ωB97M-V//ωB97X-D3(BJ) gives the gas-phase dissociation YCl3(NCMe)⁻ (rearranged) → YCl3⁻ + MeCN (NCMe: acetonitrile) (remark: not checked against measurements) a 0 K dissociation energy of 1.34 eV. ωB97M-V//ωB97X-D3(BJ) gives the gas-phase dissociation Sb(NEtMe)2(OH)⁻ → Sb(NEtMe)2 + OH⁻ (remark: not checked against measurements; the ion is at best metastable) a 0 K dissociation energy of 1.87 eV. ωB97M-V//ωB97X-D3(BJ) predicts that the gas-phase dissociation Sb(SMe)3⁻ → Sb(SMe)2⁻ + SMe (remark: not checked against measurements) has a 0 K dissociation energy of 1.36 eV. ωB97M-V//ωB97X-D3(BJ) gives the gas-phase dissociation Sn(OH)(iPr-amd)⁺ → Sn(OH)⁺ + iPr-amd (iPr-amd: N,N'-diisopropylacetamidinato) (remark: not checked against measurements) a 0 K dissociation energy of 2.99 eV. ωB97M-V//ωB97X-D3(BJ) predicts that the gas-phase dissociation Fe(CO)4(PF3)⁻ → Fe(CO)4 + PF3⁻ (remark: not checked against measurements; the double hybrid and the other functionals disagree; a ground state's spin is unsure; the ion is at best metastable) has a 0 K dissociation energy of 2.53 eV. ωB97M-V//ωB97X-D3(BJ) predicts that the gas-phase dissociation GaMe(SMe)⁺ → GaMe + SMe⁺ (rearranged) (remark: not checked against measurements) has a 0 K dissociation energy of 3.23 eV. ωB97M-V//ωB97X-D3(BJ) predicts that the gas-phase dissociation Sc(OH)(OEt)2⁻ → Sc(OEt)2 + OH⁻ (remark: not checked against measurements) has a 0 K dissociation energy of 3.87 eV. ωB97M-V//ωB97X-D3(BJ) predicts that the gas-phase dissociation GaCp3⁺ (rearranged) → GaCp2⁺ + Cp (remark: not checked against measurements) has a 0 K dissociation energy of 0.69 eV. ωB97M-V//ωB97X-D3(BJ) gives the gas-phase dissociation Nb(O)HEt2⁺ (rearranged) → NbHEt2 + O⁺ (remark: not checked against measurements) a 0 K dissociation energy of 14.37 eV. ωB97M-V//ωB97X-D3(BJ) predicts that the gas-phase dissociation CrO2H(NMe2)⁺ (rearranged) → CrO2(NMe2)⁺ + H (remark: not checked against measurements; unsure, as CCSD(T) disagrees; the double hybrid and the other functionals disagree; spin-contaminated) has a 0 K dissociation energy of 4.49 eV. ωB97M-V//ωB97X-D3(BJ) gives cleavage of free MgH(NiPr2)⁺ into Mg(NiPr2) and H with the charge retained on the H fragment (remark: not checked against measurements) a 0 K dissociation energy of 9.60 eV. ωB97M-V//ωB97X-D3(BJ) predicts that the gas-phase dissociation MoCl5(py)⁻ → MoCl4(py)⁻ + Cl (py: pyridine) (remark: not checked against measurements; far from the other functionals) has a 0 K dissociation energy of 2.97 eV.